zinc-blende GaAs (space group F-43m), Si on As's site next to Sn on Ga's site, charge 0, C3v symmetry
functional: RPBE at r2SCAN's lattice
average Si–Ga bond length (3 bonds of the defect Si, 64-site supercell, single k-point): 2.368 angstrom